We ran r2SCAN+rVV10 with HSE06 band edges on the point defect V_{S} in ordered W₀.₅Mo₀.₅S₂ (space group Amm2) (4d site at (0, 0.12, 0.33), at the chemical potential limit giving the lowest defect formation energy) and found that its formation energy with the Fermi level at midgap is 1.76 eV.
When As on Si's site in chalcopyrite ZnSiP2 (space group I-42d) (in the growth that favours it most) is calculated with r2SCAN with HSE06 band edges, the formation energy with the Fermi level at midgap is 1.04 eV.
We ran r2SCAN+rVV10 with HSE06 band edges on the point defect Zn_{In} in C₃H₃InO₆ (space group P6₃) (in equilibrium with the competing phases the host would decompose into) (remark: further charges may be stable) and found that its formation energy with the Fermi level at midgap is 1.15 eV.
When the point defect Moᵢ in molybdite (MoO₃) (in equilibrium with the competing phases the host would decompose into) is calculated with r2SCAN+rVV10 with HSE06 band edges (remark: further charges may be stable), the formation energy with the Fermi level at midgap is 2.73 eV.